Computed values

At the PBEsol level, Mg2YSbO2 [I4/mmm] (at 4 GPa) shows an atomic volume of 15.5 Å3/atom.
According to LAK, cubic TiMo [Pm-3m] has an average DOS within approximately ±0.2 eV of the Fermi level of 1.877 states/eV per atom, an average electron speed at the Fermi level of 4.004 10⁵ m/s and a total energy with respect to the Cmmm structure of 85.76 meV per atom.
According to PBEsol, CoNiSi2Ge2 [R-3m] has a length of lattice vector a of 3.864 Å, a cell length c of 19.10 Å, a mass density of 6.438 g/cm^3 and a mean distance to the closest neighbouring atom of 2.340 Å.
At the LDA level, trigonal ScGe2SbTe5 [P3m1] (under biaxial strain of -1.5% in the (0001) plane) shows a calculated band gap E_g of 0.42 eV.
According to HSE06@PBE, Li2CdZnF6 [R3] (+1.6% uniaxial strain along [11-20]) has a calculated minimum vertical band gap of 6.262 eV.
At the PBE+D3(BJ) level, 8H-SiC (under biaxial strain of +0.75% in the (0001) plane) shows a hole effective mass m_h* harmonically averaged over directions of 0.625 mₑ. In experiments on unstrained SiC (phase not stated), the hole mass is 1 m_e (mean value).
At the PBE level, Ba2ZrTiO6 [P4/mmm] (+1.5% shear strain between [001] and [100]) shows a hole effective mass m_h* harmonically averaged over directions of 1.214 mₑ.
At the r²SCAN level, cassiterite (SnO2) (under biaxial strain of -0.75% in the (110) plane) shows a (110) out-of-plane strain of 0.294 %.